DFT results

gallium(II) sulfide [#166] (at a temperature of 300 K) was studied in r2SCAN+rVV10, where its median group velocity v_g of the heat carriers in the direction of maximum thermal conductivity equals 2.1 km s⁻¹ and its median relaxation time of heat-carrying phonons along the highest-κ direction equals 33 ps. CB electrons in HgInPSe [#160] was studied in r2SCAN + spin-orbit coupling (remark: The undoped crystal's own electrons and holes change the coefficient by 10 μV/K or more up to 10¹⁸ per cm³ at 600 K and up to 10¹⁸ at 900 K, and the second set's often at heavier doping and lower temperature too. Those values hang on the gap, and on giving electrons and holes the same relaxation time. r2SCAN usually makes a gap too narrow. HSE06 gives these bands a gap of 0.55 eV), where its Seebeck coefficient (1e+18 cm⁻³ doping, 600 K) equals -157 uV/K and its Seebeck coefficient (1e+19 cm⁻³ doping, 600 K) equals -81 uV/K.